{"compound": "orthorhombic HoFeC2", "space_group": "Amm2", "system": "neutral Fe vacancy, Fe-rich regime", "method": "r2SCAN", "E_form [eV]": 1.14}
{"compound": "cubic Sc6Ru7Ga16", "space_group": "Fm-3m", "system": "neutral Ru vacancy, 4a site (0, 0, 0), Ru-rich conditions", "method": "r2SCAN", "E_form [eV]": 0.57}
{"compound": "tetragonal Nb5Cu4Si4", "space_group": "I4/m", "system": "neutral Cu vacancy, Cu-rich regime", "method": "r2SCAN", "E_form [eV]": 1.29}
{"compound": "orthorhombic Ca2MgZn5", "space_group": "Cmcm", "system": "neutral Zn vacancy, Zn-rich chemical potential, lattice site 4c, frac. coords. [0, 0.39, 0.25]", "method": "r2SCAN", "remark": "ends as Mg on Zn's site beside a vacancy of Mg", "E_form [eV]": 0.49}
{"compound": "tetragonal CaPtSi3", "space_group": "I4mm", "system": "neutral Si vacancy, Si-rich growth, Wyckoff site 4b at x = 0, y = 0.5, z = 0.24", "method": "r2SCAN", "E_form [eV]": 1.08}
{"compound": "β-TeO2", "space_group": "Pbca", "system": "neutral Te vacancy, Te-rich", "method": "r²SCAN+rVV10", "E_form [eV]": 5.74}
{"compound": "monoclinic Rh3Bi2Se2", "space_group": "C2/m", "system": "neutral Se vacancy, Se-rich regime", "method": "r2SCAN", "E_form [eV]": 2.57}
{"compound": "NbSn2", "space_group": "Fddd", "system": "neutral Sn vacancy, site 16g at 0.12 0.12 0.54, Sn-rich", "method": "r2SCAN", "E_form [eV]": 2.36}